the reaction RuO4* → RuO3* + O* on Ru(10-15) precovered with 8.9 O per nm², 1.35 nm² cell | RPBE//rev-vdW-DF2 (remark: the layer rearranges into a higher form than its reference, and a lower one may exist; the barrier may be too high, as the path starts above the reactants' lowest state; the search may have missed a lower arrangement of the layer; the saddle is mainly another motion than the bond's breaking) | intrinsic activation energy of the surface step, from the adsorbed reactant 0.48 eV
reaction C2* → 2 C* on Si-terminated C49-TiSi2(021) (axes a < c < b) | r2SCAN+rVV10//rev-vdW-DF2 (remark: the same calculation in rev-vdW-DF2 missed its lab check) | intrinsic activation energy of the surface step, from the adsorbed reactant 0.98 eV
reaction Al(CH3CH(CH2)CH3)(Me-amd)* → Al(Me-amd)* + CH3CH(CH2)CH3* on Al-terminated θ-CuAl2(001), Me-amd: N,N'-dimethylacetamidinate | rev-vdW-DF2 (remark: this method missed its lab check) | intrinsic activation energy of the surface step, from the adsorbed reactant 0.73 eV
CCN* dissociation into CN* and C* on the Si-terminated CoSi₂(111) surface | RPBE//rev-vdW-DF2 | intrinsic activation energy of the surface step, from the adsorbed reactant 1.40 eV
decomposition of MoNF* to MoF* + N* on the Mo/N-terminated (001) surface of β-Mo₂N | optB88-vdW//rev-vdW-DF2 (remark: the same calculation in rev-vdW-DF2 missed its lab check; the surface itself rearranges) | intrinsic activation energy of the surface step, from the adsorbed reactant 0.95 eV
Al(CH₃)I(ads) → Al(CH₃)(ads) + I(ads) on Al₃Sc(111) with mixed Al/Sc termination | r2SCAN+rVV10//rev-vdW-DF2 (remark: the same calculation in rev-vdW-DF2 missed its lab check) | intrinsic activation energy of the surface step, from the adsorbed reactant 0.05 eV
the reaction MoOF2* → MoOF* + F* on Mo(110) | optB88-vdW//rev-vdW-DF2 (remark: the same calculation in rev-vdW-DF2 missed its lab check) | intrinsic activation energy of the surface step, from the adsorbed reactant 0.47 eV
RhCl(CO)(ads) → Rh(CO)(ads) + Cl(ads) on RhAl(110) with mixed Al/Rh termination | optB88-vdW//rev-vdW-DF2 (remark: the same calculation in rev-vdW-DF2 missed its lab check) | intrinsic activation energy of the surface step, from the adsorbed reactant 0.57 eV
elementary step HCHO* + * → HCO* + H* on Al₃Ta(110) with Al termination | rev-vdW-DF2 (remark: this method missed its lab check) | intrinsic activation energy of the surface step, from the adsorbed reactant 1.01 eV | TS energy vs. gas-phase reactant -0.61 eV
the reaction SiCl3OCH(CH2N(CH3)2)(CH3)* → dmap* + SiCl3* on Ni-terminated δ-Ni2Si(100) (axes b < a < c), dmap: 1-dimethylamino-2-propoxide | r2SCAN+rVV10//rev-vdW-DF2 (remark: the same calculation in rev-vdW-DF2 missed its lab check; it probably has a faster way to split; DFT didn't follow the whole path) | intrinsic activation energy of the surface step, from the adsorbed reactant 0.91 eV | TS energy vs. gas-phase reactant -1.09 eV
the reaction HCO* → CH* + O* on Al-terminated Al3Ti(110) | r2SCAN+rVV10//rev-vdW-DF2 (remark: the same calculation in rev-vdW-DF2 missed its lab check) | intrinsic activation energy of the surface step, from the adsorbed reactant 0.16 eV
elementary step PF₃* + * → PF₂* + F* on RuAl(100) with Al termination | RPBE//rev-vdW-DF2 (remark: an adsorbate has partly split; the saddle has no imaginary mode on a rigid slab) | intrinsic activation energy of the surface step, from the adsorbed reactant 0.01 eV
reaction Rh(cod)(Cp)* → Rh(cyclo[CCH2CH2CHCHCH2CH2CH])(Cp)* + H* on Rh(211), cod: 1,5-cyclooctadiene | r2SCAN+rVV10//rev-vdW-DF2 (remark: the same calculation in rev-vdW-DF2 missed its lab check; the slab's lower magnetic state isn't used) | intrinsic activation energy of the surface step, from the adsorbed reactant 0.33 eV | TS energy vs. gas-phase reactant -3.44 eV
bond scission of adsorbed OCH(O)NCHO that gives OCHNCHO* and O* on copper (111) | r2SCAN+rVV10//rev-vdW-DF2 (remark: the same calculation in rev-vdW-DF2 missed its lab check) | intrinsic activation energy of the surface step, from the adsorbed reactant 0.29 eV
dissociation of adsorbed WCl into adsorbed W and Cl on W(110) | optB88-vdW//rev-vdW-DF2 (remark: the same calculation in rev-vdW-DF2 missed its lab check) | intrinsic activation energy of the surface step, from the adsorbed reactant 0.49 eV
elementary step N(CH₃)₂* + * → CH₃NCH₂* + H* on NbSi₂(101̄2) with Si termination | RPBE//rev-vdW-DF2 | intrinsic activation energy of the surface step, from the adsorbed reactant 1.46 eV